Q: What does r2SCAN+rVV10 with HSE06 band edges give for the Sb(Se) defect in rhombohedral ScSiSe3 [No. 148] (remark: further charges may be stable)?
A: The number of unpaired electrons in the +3 charge state is 0.00, the number of unpaired electrons in the +1 charge state is 2, the number of unpaired electrons in the 0 charge state is 1 and the number of unpaired electrons in the -1 charge state is 0.00.

Q: What does r2SCAN with HSE06 band edges give for the N(O) defect in orthorhombic SrCa(CO3)2 [No. 26] (direct coordinates 0.21 0.49 0.04, Wyckoff symbol 4c) (remark: further charges may be stable)?
A: The no-phonon line energy for electron trapping by the defect in charge state 0 is 3.90 eV, the Franck–Condon shift for electron capture at charge 0 is 1.32 eV, the average phonon energy for electron capture in charge state 0 is 92 meV, the lower bound to the Huang-Rhys S factor for electron capture at a centre in charge state 0 is 14.4, the classical barrier for nonradiative electron capture in the 0 charge state is 1.26 eV and the emission peak energy for radiative electron capture in charge state 0 is 2.58 eV.

Q: What does DFT-r2SCAN give for the (10-10) surface of La3NiWO6S3 [P63/m] (ending in 2 O over La)?
A: The work function is 4.5 eV.

Task: estimate the DFT-r2SCAN result for the (103) surface of LaScSi [I4/mmm] (ending in half a plane of Sc over Si).
Answer: surface formation energy 1.2 J m-2

Q: What does DFT-HSE06 give for the Sn(Ga)-C(N) complex in wurtzite gallium(III) nitride (remark: the host may rearrange around C_N(+3))?
A: The binding energy Eb for Fermi energy at the valence band edge (positive means attraction) is -0.09 eV.

Q: What does DD-RSH-CAM give for the H(i) defect in rhombohedral CaSnF6 [No. 148]?
A: The (−1/+1) charge transition level above the VBM is 9.90 eV and the (−1/+1) charge transition level below the CBM is 3.33 eV.

Q: What does DFT-r2SCAN give for the Se(S)-O(S) complex in 2H-molybdenum(IV) sulfide?
A: The binding energy Eb for (O(S)-Se(S))^× formed from O(S)^× + Se(S)^× (positive means attraction) is 0.02 eV.

Task: estimate the r2SCAN+U result for a disordered solid solution of LaTixSc1−xO3 (x = 0.125) [No. 62].
Answer: cell volume per atom 13 Å3/atom

Q: What does r2SCAN with HSE06 band edges give for O on N's site in BaMg3TiN4 [Cm] (site 2a at 0.25 0 0.85) (remark: further charges may be stable)?
A: The (0/+1) charge transition level above the VBM is 3.29 eV and the (0/+1) charge transition level below the CBM is 0.04 eV.

Q: What does r2SCAN with HSE06 band edges give for the Mo(Lu) defect in orthorhombic Na2LuMoO4(PO4) [No. 73] (under the most favorable growth conditions for the defect)?
A: The defect formation energy at mid-gap is 0.82 eV.

Task: estimate the r2SCAN+rVV10 result for the (012) surface plane of triclinic C20H28N8Na2NiO6 [No. 2] (terminated by H (out of 3 H), with NH (out of CNH), C (out of C2NH2), CH, CNH2 (out of C2NH2), OH, C (out of CNH), C2O, 2 H (out of 3 H) and Na beneath, from the bulk band edges).
Answer: valence band maximum below the vacuum level 5.7 eV

Q: What does r2SCAN+rVV10 give for the (100) surface of AgGaTe2 [P-4m2] (ending in AgTe over GaTe and, on the other side, ending in GaTe over AgTe)?
A: The average surface formation energy is 0.49 J m-2 and the mean direction-averaged surface stress (tensile positive) is 0.8 N/m.

Q: What does r2SCAN+U+rVV10 give for orthorhombic NiTeO4 [No. 74]?
A: The exfoliation energy (E_exf) is 11.5 meV/Å^2, the E_exf is 18 meV per atom and the exfoliation energy E_exf referenced to a more stable stacking sequence is 55.7 meV/Å^2.

Task: estimate the r2SCAN+rVV10 with HSE06 band edges result for the Se(Hg) defect in tetragonal HgZnSe2 [No. 122] (under the most favorable growth conditions for the defect) (remark: further charges may be stable).
Answer: defect formation energy at mid-gap 1.38 eV

Q: What does DFT-HSE06 give for the Zn(Ga)-S(O) complex in β-gallia (remark: S_O–Zn_Ga(+5) can rearrange into a lower defect; S_O–Zn_Ga(+5) has rearranged away from the named sites; S_O–Zn_Ga(+5) may not be converged; the host may rearrange around S_O–Zn_Ga(+5); S_O(+4) may not be converged; the host may rearrange around S_O(+4))?
A: The binding energy Eb for Fermi level at the host's own trapped hole's level (positive means attraction) is 3.42 eV.

Q: What does r2SCAN+rVV10 give for rhombohedral MnIn2Se2S2 [No. 160]?
A: The vacuum level shift ΔE_vac across the layer is 2.51 eV, the layer thickness d (between outermost atomic centres) is 9.73 angstrom, the interlayer d-spacing of the bulk is 12.62 angstrom and the shortest interatomic distance between layers is 3.69 angstrom.